Computed values

## P4mm KNbO3(001) slab between two SrO-terminated SrRuO3(001) electrodes held at the same potential, 17 cation planes thick, ending in NbO2, cubic perovskite SrRuO3 strained to fit the film, abrupt single-domain model, at the interface that the polarization points away from
r2SCAN+rVV10 results
remark: not checked against measurements
out-of-plane separation Δz between the film's outermost cations and the electrode's terminating plane: 2.07 Å
buckling of the first electrode layer: 0.15 Å
σ_Bader (electrode half next to the interface): 0.19 e/nm²
average Bader charge per O atom in the film's outermost O layer: -1.29 e
max. height of film O above the film's terminating cation layer: 0.12 Å